Calculated properties

| compound | symmetry | method | formation enthalpy [eV atom⁻¹] |
|---|---|---|---|
| rhombohedral Cu<sub>2</sub>Li<sub>2</sub>H | R-3m | PBEsol | -0.14 |